First-principles data

We ran r2SCAN+rVV10 + transition-state theory with a kT/h prefactor on a V_O defect in the vicinity of the polar-face 4H-SiC/nitrided SiO2 interface (0.6 Å into the amorphous SiO2 from interface 2, the C face, (000-1), of 4H-SiC against nitrided SiO2, total charge 0, reaction: Si-C + H2O → Si-OH + H-C) (remark: one path at one site in one model; an end point may not be fully relaxed; may include a change elsewhere in the stack; not checked against measurements) and found that its log10 of the zero-point-corrected reverse rate per second (at 125 °C) is -11.5 and its log10 of the zero-point-corrected reverse rate per second (at 400 °C) is -1.3.
We ran r2SCAN on an O atom (bonded to 3 In and 1 Zn; 3.86 Å from the defect) at an O vacancy with one H 2.3 Å away (charge -1; as H on metal; the missing O was bonded to 1 In and 3 Zn; the metals nearest to the vacant site are In at 1.9 Å, Zn at 2.0 Å, Zn at 2.2 Å, Zn at 2.2 Å and In at 3.0 Å) in amorphous ternary oxide containing indium and zinc in a mole ratio of 1 to 1 (remark: such values missed their lab check; a learned potential made the glass; it may ionize in a larger cell; metals trap two of the electrons, and in HSE06 such forms are almost never as stable as charge +1) and found that its quadrupole coupling C_Q of ¹⁷O is -3.17 MHz and its field-gradient asymmetry η is 0.71.
We ran PBEsol on r2SCAN geometries on an extra In atom in amorphous TaB2 (relaxed from the largest voids, mean over sites) (remark: the same calculation in r2SCAN missed its lab check; a learned potential made the glass; other atoms move most in some hops; single hops understate the barrier to diffusion) and found that its barrier of the easiest single hop is 2.39 eV and its solution energy at the easiest hop's saddle (against bulk In) is 5.77 eV.
We ran ωB97M-V/SMD//B3LYP-D4 on Ge–Se bond cleavage in GeH2(OH)-SeGeH3 (a cluster model of GeSe) by HBr in aqueous solution (3 further explicit waters, etchant at 1 mol/L, its parts already together, direct path with no adduct) (remark: this method missed its lab check; the change with temperature is unreliable; the vibrations don't confirm a saddle) and found that its Gibbs energy barrier at 80 °C (largest rise from the reactants or any minimum reached first) is 77.4 kJ/mol and its log10 of the Eyring rate per bond in s⁻¹ (80 °C, 1 mol/L of preassociated etchant) is 1.4.